Simulation summary

DFT (r2SCAN) predicts that Ti2Ta9S2 (I4/mmm) has a shear modulus of elasticity of 55 GPa and a Young modulus of 137 GPa.

DFT (r2SCAN) gives Mg2Pt2Ru3IrO16 (#44) a shear modulus of elasticity of 93 GPa and a Young modulus of 246 GPa.

DFT (r2SCAN) gives KAlO(TeO3) (#36) a shear modulus of elasticity of 17 GPa and a Young modulus of 42 GPa.

DFT (r2SCAN) gives Lu12Zr10GeSiO42 (#1) a shear modulus of elasticity of 50 GPa and a Young modulus of 131 GPa.

r2SCAN+rVV10 gives CsSc10Te12 (#10) a shear modulus of elasticity of 19 GPa and a Young modulus of 49 GPa.

DFT (r2SCAN) predicts that Mo2GaB2 (I-4m2) has a shear modulus of elasticity of 159 GPa and a Young modulus of 396 GPa.

r2SCAN+rVV10 gives NiPt2S6 (P-31m) a shear modulus of elasticity of 31 GPa and a Young modulus of 75 GPa.

DFT (r2SCAN) gives LuNiAs (Pnma) a shear modulus of elasticity of 61 GPa and a Young modulus of 159 GPa.

r2SCAN+rVV10 predicts that AlP (P42/mnm) has a shear modulus of elasticity of 31 GPa and a Young modulus of 84 GPa.

r2SCAN+rVV10 gives MgZn3Te4 (#215) a shear modulus of elasticity of 21 GPa and a Young modulus of 54 GPa.

In experiments on Cu3Al (bcc, Im-3m), the Young's modulus is 81.4 GPa (polycrystal, 873 K). DFT (r2SCAN) gives Cu3Al (Pmmn) a shear modulus of elasticity of 53 GPa and a Young modulus of 143 GPa.

DFT (r2SCAN) predicts that La3GaOS5 (Pnma) has a shear modulus of elasticity of 41 GPa and a Young modulus of 105 GPa.

DFT-PBEsol predicts that antiperovskite La3AlN has a shear modulus of elasticity of 45 GPa and a Young modulus of 112 GPa.

DFT (r2SCAN) predicts that HfNbSi2SbS (#129) has a shear modulus of elasticity of 102 GPa and a Young modulus of 247 GPa.

Experiment gives ZrO2 (P21/c) a shear modulus of 97 GPa (monoclinic, polycrystal, extrapolated to zero porosity) and a Young's modulus of 240 GPa (monoclinic, ceramic). DFT (r2SCAN) predicts that m-ZrO2 has a shear modulus of elasticity of 92 GPa and a Young modulus of 237 GPa.

r2SCAN+rVV10 gives Sr3Po2Br2 (R-3m) a shear modulus of elasticity of 11 GPa and a Young modulus of 28 GPa.

r2SCAN+rVV10 gives BaY2Hf4Se12 (C2/m) a shear modulus of elasticity of 21 GPa and a Young modulus of 53 GPa.

DFT (r2SCAN) predicts that MgBeS2 (#33) has a shear modulus of elasticity of 35 GPa and a Young modulus of 92 GPa.

DFT (r2SCAN) predicts that KCuIr2S4 (P-3m1) has a shear modulus of elasticity of 34 GPa and a Young modulus of 90 GPa.

DFT (r2SCAN) predicts that KC3H3O4N2·H2O (#58) has a shear modulus of elasticity of 10 GPa and a Young modulus of 27 GPa.

DFT (r2SCAN) predicts that In3GaO6 (#146) has a shear modulus of elasticity of 75 GPa and a Young modulus of 197 GPa.

DFT (r2SCAN) gives Ti8Ta4Sn5C8 (#187) a shear modulus of elasticity of 110 GPa and a Young modulus of 271 GPa.

DFT (r2SCAN) gives TlMg7Zn6Te7Se7 (#146) a shear modulus of elasticity of 17 GPa and a Young modulus of 45 GPa.

r2SCAN+rVV10 gives Li3Al3Sb2Te2Br2 (#115) a shear modulus of elasticity of 16 GPa and a Young modulus of 41 GPa.